Q: What does r2SCAN+D3(BJ) give for tin on the aluminum site (next to 3 As and 1 Sb) in Al2AsSb (space group R3m) (1 in 14)?
A: The calculated widest gap in the density of states around E_F is 0.361 eV and the calculated gap between the highest occupied and lowest unoccupied levels is 0.000 eV.

Q: What does r2SCAN+SOC give for the (11-20) surface of CdHgSSe (space group P3m1) (6.5 Å film) (remark: doubtful: it includes the strain energy of another functional's geometry)?
A: The specific surface energy is 0.3 J/m2.

Task: estimate the PET-OMat-S (machine-learned potential) result for Nb2FeNiS2 (space group Pm) (remark: doubtful: it relaxed to a cell whose proportions differ from the given one's by over 8%).
Answer: G_H 31.50 GPa, E_Hill 87.33 GPa and Poisson's ratio from the Hill-averaged bulk and shear moduli 0.386

Task: estimate the rev-vdW-DF2 result for a 2D form of Sn2Pt2Se3S5 (remark: doubtful).
Answer: electron affinity (EA) 5.0 eV

Q: What does PBEsol+D3(BJ) give for Cd2TeS (space group P-4m2)?
A: The average volume per atom is 29 Å³ per atom.

Q: What does PBE+D3(BJ) give for a 2D form of InGaS2 (space group R3m) (1 layer)?
A: The energy of cleavage is 0.3 J/m2.

Task: estimate the r²SCAN result for germanium on the antimony site in InGaAsSb (space group R3m) (1 in 7).
Answer: energy of substitution 0.5 eV

Task: estimate the r²SCAN result for a neutral missing nitrogen atom (next to 2 Ge and 1 Si) in GeSiN2O (space group P1) (30-atom cell, from the pure elements) (remark: doubtful).
Answer: E_form 4.0 eV

Task: estimate the PET-OMAD-S (machine-learned potential) result for Zr8C7N (space group Fm-3m).
Answer: excess enthalpy over a mechanical mixture of Fm-3m ZrN and Fm-3m ZrC -32.00 meV/atom

Q: What does GGA-PBE give for CaBe2CS (11-20) (space group P3m1) (6.9 Å film)?
A: The specific surface energy is 0.5 J/m2.

Task: estimate the GGA-PBE result for VNbO4 (space group I-4m2).
Answer: mean density of states in a window of roughly ±0.4 eV centred on E_F 0.514 states/eV per atom, spin polarisation of the electronic states near the Fermi level 88.41 % and largest atomic spin magnetic moment 1.693 Bohr magnetons

When Ta2O5 (phase not stated) is measured, the electron affinity is 3.3 eV.
Q: What does optB88-vdW give for Ta2O5 (0 1 0) (space group Cmmm) (19.7 Å film)?
A: The electron affinity (EA) is 4.8 eV.

Q: What does LDA give for a 2D form of PdTaNbS6 (space group Cm) (2 layers)?
A: The E_vac − E_F is 5.8 eV.

Task: estimate the GGA-PBE result for neutral interstitial boron in MgIn5 (space group P-62m) (36-atom cell).
Answer: maximum displacement of a host atom from its unrelaxed position 0.120 Å

Task: estimate the GGA-PBE result for a film, in (100) orientation, of NiSi (about 10 Å thick, with Al for the outermost Si).
Answer: mean nearest-neighbour distance 2.300 Å, thickness between the outermost atoms 9.507 Å and nearest-neighbour separation between a substitutional atom and the host film 2.360 Å

Measurements on SnSe2 (CdI2 type (C6), P-3m1) find a smallest direct gap of 1.62 eV (direct transition, optical absorption).
Q: What does HSE06@PBE give for SnSe2 (space group I-42d)?
A: The calculated min. direct gap is 1.818 eV.

Task: estimate the HSE06@PBE result for GeSi2N4 (0 1 0) (space group P21/m) (6.0 Å film).
Answer: calculated band gap 2.8 eV

Q: What does GGA-PBEsol give for LiBi2 (0 1 0) (space group Cmcm) (7.6 Å film)?
A: The mean density of states in a window of roughly ±0.2 eV centred on E_F is 0.474 states/eV per atom.

In the lab, undoped Al2O3 (θ, C2/m) shows a band gap of 7.4 eV.
Task: estimate the HSE06+D3(BJ)-ATM result for a neutral Al vacancy (6-fold site) in θ-Al2O3 (space group C2/m) (30-atom cell).
Answer: calculated widest gap in the density of states around E_F 4.829 eV, calculated gap between the highest occupied and lowest unoccupied levels 0.830 eV, M_tot per cell 3 Bohr magnetons and largest atomic spin magnetic moment 0.645 Bohr magnetons

Task: estimate the PBE+D3(BJ) result for nitrogen on the germanium site in Si4GeC3 (space group P-43m) (1 in 4) (remark: doubtful: it includes the strain energy of another functional's geometry).
Answer: energy of substitution -4.7 eV

Task: estimate the GGA-PBE result for the (0001) surface of rhombohedral Sb (space group R-3m) (7.4 Å film) (remark: doubtful).
Answer: mean density of states in a window of roughly ±0.2 eV centred on E_F 0.091 states/eV per atom

Task: estimate the GGA-PBE result for a neutral missing lithium atom in ferroelectric LiTaO3 (40-atom cell).
Answer: M_tot per cell 1 Bohr magnetons and largest atomic spin magnetic moment 0.127 Bohr magnetons

Q: What does GGA-PBEsol give for the (110) surface of gamma-TiAl (space group P4/mmm) (12.0 Å film)?
A: The mean density of states in a window of roughly ±0.2 eV centred on E_F is 0.949 states/eV per atom.

Q: What does GGA-PBEsol give for L10 FeNi (1 1 0) (3.5 Å film)?
A: The magnetic moment per atom is 1.8 Bohr magnetons per atom.